DFT results

r²SCAN+rVV10 run on Bi2IrCoZr2 (I-42d, No. 122) finished: electron effective mass for density of states calculations = 2.24 mₑ, smallest principal value of the conduction-band effective mass tensor = 1.02 mₑ, largest principal value of the conduction-band effective mass tensor = 4.51 mₑ, energy separation to the next conduction band at the CBM = 0.13 eV, density of states effective mass of holes m_dh = 0.58 mₑ, lowest hole effective mass in any crystal direction = 0.49 mₑ
r²SCAN run on β-tin selenide finished: electron effective mass for density of states calculations = 0.54 mₑ, smallest principal value of the conduction-band effective mass tensor = 0.07 mₑ, largest principal value of the conduction-band effective mass tensor = 1.98 mₑ, energy separation to the next conduction band at the CBM = 3.25 eV, density of states effective mass of holes m_dh = 0.23 mₑ, lowest hole effective mass in any crystal direction = 0.07 mₑ; vs expt.: SnSe (orthorhombic, Pnma): hole mass 0.15 m_e (density-of-states)
r²SCAN run on Ta2CaLi2O7 (I4/mmm, No. 139) finished: electron effective mass for density of states calculations = 1.20 mₑ, smallest principal value of the conduction-band effective mass tensor = 0.31 mₑ, energy separation to the next conduction band at the CBM = 0.14 eV, density of states effective mass of holes m_dh = 4.26 mₑ, lowest hole effective mass in any crystal direction = 2.34 mₑ, effective hole mass m_h* along the direction of largest mass = 5.48 mₑ
r²SCAN+rVV10 run on SbTeI (F-43m) finished: electron effective mass for density of states calculations = 1.37 mₑ, smallest principal value of the conduction-band effective mass tensor = 0.40 mₑ, largest principal value of the conduction-band effective mass tensor = 0.40 mₑ, energy separation to the next conduction band at the CBM = 0.67 eV, density of states effective mass of holes m_dh = 12.24 mₑ, lowest hole effective mass in any crystal direction = 2.28 mₑ
r²SCAN+rVV10 run on AlGaS3 (Cc, No. 9) finished: electron effective mass for density of states calculations = 0.72 mₑ, smallest principal value of the conduction-band effective mass tensor = 0.45 mₑ, largest principal value of the conduction-band effective mass tensor = 0.75 mₑ, energy separation to the next conduction band at the CBM = 0.22 eV, density of states effective mass of holes m_dh = 3.42 mₑ, lowest hole effective mass in any crystal direction = 0.71 mₑ
r²SCAN+D4 run on mercuric bromide (HgBr2) (P-3m1, No. 164) finished: electron effective mass for density of states calculations = 0.28 mₑ, minimum energy separation to the next conduction band for states near the CBM = 3.56 eV, smallest principal value of the conduction-band effective mass tensor = 0.29 mₑ, largest principal value of the conduction-band effective mass tensor = 0.29 mₑ, energy separation to the next conduction band at the CBM = 3.66 eV, density of states effective mass of holes m_dh = 4.56 mₑ
r²SCAN run on CdCu2SiSe4 (I-4, No. 82) finished: electron effective mass for density of states calculations = 0.12 mₑ, smallest principal value of the conduction-band effective mass tensor = 0.12 mₑ, largest principal value of the conduction-band effective mass tensor = 0.15 mₑ, energy separation to the next conduction band at the CBM = 1.32 eV, density of states effective mass of holes m_dh = 2.44 mₑ, lowest hole effective mass in any crystal direction = 0.85 mₑ
r²SCAN run on PbSb2S4 (R-3m, No. 166) finished: electron effective mass for density of states calculations = 0.43 mₑ, smallest principal value of the conduction-band effective mass tensor = 0.19 mₑ, largest principal value of the conduction-band effective mass tensor = 5.08 mₑ, energy separation to the next conduction band at the CBM = 0.95 eV, density of states effective mass of holes m_dh = 0.59 mₑ, lowest hole effective mass in any crystal direction = 0.53 mₑ